DFT results

Task: estimate the LDA result for Tl2SeI4 in I4/mmm.
Answer: theoretical band gap 1.11 eV